Computed values

formula  space group  system  method  theoretical E_gap [eV]
trigonal Ga2 Ge2 Se5  P-3m1  under 2 GPa  LDA  0.00
monoclinic Hf1 S1 Se1  P2/m  biaxial ε∥ = +2.25%, (100) plane  GW (G0W0 from LDA)  1.15